DFT results

HSE06 ΔSCF on r2SCAN+rVV10 geometries predicts that a Cl atom (in Cl3Zr; bonded to Zr, and to Hf of the surface; one of 2 alike) of the adsorbed product of the step ZrCl4 → ZrCl3* + Cl* on clean (1̄11)-oriented monoclinic HfO₂ surface (coverage 0.76 per nm²) (remark: its lab check passed, but had no case like this; the product may have lower forms) has a core-level Cl 2p3/2 binding energy (from the vacuum level of the adsorbate-free surface, calibrated to one measured line) of 204.49 eV.

r2SCAN ΔSCF on r2SCAN+rVV10 geometries predicts that a Cl atom (in Cl3W; bonded to W, and to 2 W of the surface) of the adsorbed product of the step WCl4* → WCl3* + Cl* (earlier: WCl5 dissociates at its bond to Cl) on pristine tungsten (110) substrate (coverage 0.88 per nm²) (remark: its lab check passed, but had no case like this; the product may have lower forms) has a core-level Cl 2p3/2 binding energy (from the Fermi level, calibrated to one measured line) of 199.49 eV.

r2SCAN ΔSCF on r2SCAN+rVV10 geometries predicts that a Cl atom (bonded to Al; accepting 2 H bonds from O) of intact adsorbed [AlMe2Cl]2 on hydroxylated α-cristobalite SiO₂(101) (single silanols, 4.9 OH/nm²) (coverage 0.61 per nm²) (remark: its lab check passed, but had no case like this; partly dissociated, with a bond stretched by over 18%) has a core-level Cl 2p3/2 binding energy (from the vacuum level of the adsorbate-free surface, calibrated to one measured line) of 204.76 eV.

HSE06 ΔSCF on r2SCAN+rVV10 geometries predicts that a Cl atom (bonded to Zr of the surface) of reacted MoO2Cl2 (split into ClMoO2 (on O and Zr) and Cl (on Zr)) on clean (001)-oriented monoclinic ZrO₂ surface (coverage 0.93 per nm²) (remark: its lab check passed, but had no case like this; the surface is metastable, as it has a lower form; other products may be lower) has a core-level Cl 2p3/2 binding energy (from the vacuum level of the adsorbate-free surface, calibrated to one measured line) of 203.24 eV.

PBEsol ΔSCF on r2SCAN+rVV10 geometries gives a Cl atom (in Cl2OV; bonded to V; one of 2 alike) of the adsorbed product of the step N-H* + VOCl3 → N-VOCl2* + HCl on NH₂- and NH-covered beta-phase Si₃N₄(0001) (6.0 and 6.0 per nm², respectively) (coverage 0.67 per nm²) (remark: its lab check passed, but had no case like this; the product may have lower forms; less sure, as electrons probably drifted into a level that the hole pulls down) a core-level Cl 2p3/2 binding energy (from the vacuum level of the adsorbate-free surface, calibrated to one measured line) of 203.21 eV.

r2SCAN ΔSCF on HSE06 geometries predicts that an added Cl atom (bonded to 2 Al at 2.19 to 2.43 Å with an angle of 116°; 2.1 Å into the amorphous Al2O3 from the interface) at an O vacancy with added Cl (charge +1; 2.1 Å into the amorphous Al2O3 from the interface) in a stack of amorphous Al₂O₃ on the (001) surface of bixbyite In₂O₃ (remark: atoms' shifts narrowly missed their lab check; one small model of the interface; includes a wider rearrangement of the stack) has a core-level Cl 2p3/2 binding energy (from the valence band maximum of bixbyite In2O3, calibrated to one measured line) of 197.19 eV.

HSE06 ΔSCF on r2SCAN+rVV10 geometries predicts that a Cl atom (in Cl5Si2; bonded to Si; one of 5 alike) of the adsorbed product of the step Ge-H* + Si2Cl6 → Ge-Si(SiCl3)Cl2* + HCl (SiCl3 = trichlorosilyl) on Ge(100)-(2×1), with one H on each dimer atom (coverage 0.78 per nm²) (remark: its lab check passed, but had no case like this; the product may have lower forms) has a core-level Cl 2p3/2 binding energy (from the vacuum level of the adsorbate-free surface, calibrated to one measured line) of 204.90 eV.

PBEsol ΔSCF on r2SCAN+rVV10 geometries gives a Cl atom (in Cl3Si; bonded to Si, and to Mg of the surface; Cl-Si 2.07 Å, Cl-surface Mg 2.68 Å) of the adsorbed product of the step Si2Cl6 → SiCl3* + SiCl3* (SiCl3 = trichlorosilyl) on MgO(100) (clean surface) (coverage 0.71 per nm²) (remark: its lab check passed, but had no case like this; the product may have lower forms) a core-level Cl 2p3/2 binding energy (from the vacuum level of the adsorbate-free surface, calibrated to one measured line) of 204.93 eV.

HSE06 ΔSCF on r2SCAN+rVV10 geometries gives a Cl atom (bonded to Ti; one of 4 alike) of intact adsorbed TiCl4 on AlN(101̄0) with one OH adsorbed at each top-layer Al site and one H at each top-layer N site (coverage 1.08 per nm²) (remark: its lab check passed, but had no case like this; the surface is metastable, as it has a lower form) a core-level Cl 2p3/2 binding energy (from the vacuum level of the adsorbate-free surface, calibrated to one measured line) of 203.04 eV.

RPBE ΔSCF on r2SCAN+rVV10 geometries predicts that a Cl atom (bonded to 2 Al of the surface; one of 2 alike) of the adsorbed product of the step WCl4* → WCl3* + Cl* (earlier: WCl5 dissociates at its bond to Cl) on pristine aluminum (111) substrate (coverage 0.91 per nm²) (remark: its lab check passed, but had no case like this; the product may have lower forms) has a core-level Cl 2p3/2 binding energy (from the Fermi level, calibrated to one measured line) of 199.08 eV.

r2SCAN ΔSCF on r2SCAN+rVV10 geometries predicts that a Cl atom (bonded to Hf, and to Zn of the surface; one of 3 alike) of intact adsorbed HfCl4 on hydroxylated wurtzite ZnO(0001), with 5.6 bridging OH per nm² (coverage 0.92 per nm²) (remark: its lab check passed, but had no case like this; the slab has an unscreened polarization field; the slab's own field lowers the top's lines by roughly 0.2 eV against the substrate's; a bond of the surface opens) has a core-level Cl 2p3/2 binding energy (from the vacuum level of the adsorbate-free surface, calibrated to one measured line) of 202.43 eV.

RPBE ΔSCF on r2SCAN+rVV10 geometries predicts that a Cl atom (bonded to 4 Cu of the surface) of reacted SiCl4 (split into Cl3Si (on Cu) and Cl (on Cu)) on pristine copper (100) substrate (coverage 0.99 per nm²) (remark: its lab check passed, but had no case like this; other products may be lower) has a core-level Cl 2p3/2 binding energy (from the Fermi level, calibrated to one measured line) of 198.72 eV.

HSE06 ΔSCF on r2SCAN+rVV10 geometries predicts that a Cl atom (in Cl3Hf; bonded to Hf; accepting an H bond from O; one of 2 alike) of reacted HfCl4 (split into Cl3Hf (on In and O) and Cl (on In)) on hydroxylated (111) surface of bixbyite-type In₂O₃ with a bridging OH coverage of 3.4 nm⁻² (coverage 0.56 per nm²) (remark: its lab check passed, but had no case like this; other products may be lower) has a core-level Cl 2p3/2 binding energy (from the vacuum level of the adsorbate-free surface, calibrated to one measured line) of 202.67 eV.

RPBE ΔSCF on r2SCAN+rVV10 geometries predicts that a Cl atom (in Cl5W; bonded to W; Cl-W 2.37 Å) of reacted WCl6 (split into Cl5W (on Co and Si) and Cl (on Si)) on bare CoSi2(111), ending in a Si-Co-Si trilayer (coverage 0.91 per nm²) (remark: its lab check passed, but had no case like this; other products may be lower; a charge-transfer final state, so the main line may lie higher) has a core-level Cl 2p3/2 binding energy (from the Fermi level, calibrated to one measured line) of 197.39 eV.

RPBE ΔSCF on r2SCAN+rVV10 geometries gives a Cl atom (in Cl2MoO; bonded to Mo) of reacted MoOCl4 (split into Cl2MoO (on Rh) and 2 × Cl (on Rh)) on pristine rhodium (111) substrate (coverage 1.01 per nm²) (remark: its lab check passed, but had no case like this; other products may be lower) a core-level Cl 2p3/2 binding energy (from the Fermi level, calibrated to one measured line) of 198.24 eV.

PBEsol ΔSCF on HSE06 geometries predicts that an added Cl atom (bonded to 1 Si at 2.03 Å; 5.5 Å into the amorphous SiO2 from the interface) at an O dangling bond (backed by one Si) with Cl in place of the O (charge 0; 5.5 Å into the amorphous SiO2 from the interface) in a stack of SiO₂-covered Si(001) (model #3) (remark: atoms' shifts narrowly missed their lab check; one small model of the interface) has a core-level Cl 2p3/2 binding energy (from the valence band maximum of Si, calibrated to one measured line) of 199.94 eV.

HSE06 ΔSCF on r2SCAN+rVV10 geometries gives a Cl atom (bonded to Ti, and to Ti of the surface; accepting an H bond from O; one of 2 alike) of intact adsorbed TiCl4 on hydroxylated anatase TiO2(001), with 4.7 terminal OH per nm² (coverage 0.78 per nm²) (remark: its lab check passed, but had no case like this; the real surface's full reconstruction is left out; a bond of the surface opens) a core-level Cl 2p3/2 binding energy (from the vacuum level of the adsorbate-free surface, calibrated to one measured line) of 204.76 eV.